Calculated properties

| Crystal | Space group | Case | Theory | Cell volume per atom [A^3/atom] |
|---|---|---|---|---|
| monoclinic cadmium metastannate | P21/m | - | MACE-MPA-0 (machine-learned potential) | 15.6 |
| MgInAlSe4 | I-4 | +0.5% biaxial strain in the (110) plane | PET-MAD-S 1.6 (machine-learned potential) | 27.6 |
| Ga3P2As | Pmm2 | - | r2SCAN | 21.0 |
| LiTiRhPb | F-43m | - | rSCAN | 16.0 |
| PbSnTe2 | R3m | +2.4% uniaxial strain along [1-100] | CHGNet 0.3.0 (machine-learned potential) | 34.7 |
| AgRhCuSi | F-43m | - | r2SCAN-L | 13.8 |
| orthorhombic InSbTe3 | Cmc21 | - | rVV10 | 33.9 |
| monoclinic ScAgSe2 | C2/m | - | r2SCAN | 23.7 |